First-principles data

At the DFT-r2SCAN level, CrP2(20-1) surface (space group C2/m, no. 12) (top layer P, then P and Cr) shows a surface formation energy of 1.24 J/m².

At the DFT-r2SCAN level, layered LiO2Rh(10-14) surface (top layer LiO2Rh, then LiO2Rh) shows a surface formation energy of 1.29 J/m².